Simulation summary

Q: What does r²SCAN+rVV10, from the Fermi surface give for monoclinic Ac3La3B2N7 (Cm)?
A: The average Drude plasma frequency is 1.36 eV.

Task: estimate the rev-vdW-DF2 result for WB2Se3S (Cm).
Answer: magnetic moment 0.00 μ_B/atom

Q: What does r²SCAN give for hexagonal ScTe (P63/mmc) (wavelength: 800, thickness: 10)?
A: The minimum principal-axis plasma energy ħω_p,min is 1.72 eV, the optical transmission window width above the lowest-energy plasmon is 0.00 eV, the optical reflectivity at a wavelength of 800 nm is 63 %, the plasmonic quality factor −ε1/ε2 at 800 nm is 0.89, the lightness index L* is 54 and the CIE a* is 20.

Task: estimate the r²SCAN+rVV10 result for cubic Tl2BrCl (Fm-3m).
Answer: theoretical density 7.49 g cm⁻³, energy relative to competing phases 6 meV per atom and cohesive energy (E_coh) 2.95 eV/atom

Task: estimate the r²SCAN result for CuZnS4 (P21/c).
Answer: minimum principal-axis plasma energy ħω_p,min 2.86 eV, α_sol (flat surface) 69 %, plasmonic quality factor −ε1/ε2 at 633 nm 0.00, optical reflectivity at a wavelength of 633 nm 16 %, daylight transmittance at a film thickness of 10 nm 77 % and ΔR between polarizations at 633 nm 2 points

Q: What does r²SCAN give for Li4Ni3Zn3 (P4/mmm) (remark: the magnetic order is undecided)?
A: The maximum magnetic moment on an individual atom is 0.30 Bohr magnetons, the magnetization is 0.02 T, the abs(P(EF)) is 7 % and the energy by which FM order is favored over the best competing order is 0.1 meV per magnetic atom.

Q: What does r²SCAN give for orthorhombic Tm2S3 (Pnma) (remark: 4f moments left out)?
A: The magnetic moment is 0.00 μ_B/atom.

Q: What does r²SCAN+rVV10 give for tetragonal LaH4 (I4/mmm)?
A: The spin polarization of the current (negative for minority spin) is 0.0 %, the root mean square Fermi velocity is 5.90 10⁵ m/s, the lowest Drude plasma frequency in any crystal direction is 3.73 eV, the ρλ is 12.7 10⁻¹⁶ Ω m², the ρ × λ (best axis) is 7.2 10⁻¹⁶ Ω m² and the worst-axis ρλ product is 20.5 10⁻¹⁶ Ω m².